Simulation summary

r2SCAN meta-GGA gives Cu at the Σ11 (113)[1-10] symmetric tilt grain boundary in bcc Mo (substituting for Mo 1.1 Å from the boundary plane, one solute atom per 0.99 nm²) (remark: this method missed its lab check) an E$_{seg}$ relative to a substitutional site in bulk Mo (negative if bound) of -0.71 eV.